Computed values

anatase TiO<sub>2</sub>, Mn replacing Ti, charge +1, spin 2, about Cs symmetry, nucleus: Ti with 6 O at 1.91 to 1.99 Å, 3.0 Å from the atom with the most spin / HSE06 (remark: hardly checked against measurements for such a metal; a lower, rearranged state exists; a state with opposed spins is lower; the ground state is unsure) / isotropic hyperfine parameter a for ⁴⁷Ti: -1.23 MHz / ⁴⁷Ti anisotropic hyperfine coupling b (A∥ = a + 2b): -0.19 MHz